## H₈Ni₃P₂O₁₂ (space group #14)
HSE06 hybrid DFT results
average Ni-site bond length (first coordination sphere): 2.079 Å

## ZrScNi₇ (space group #8)
r2SCAN meta-GGA results
average Ni-site bond length (first coordination sphere): 2.538 Å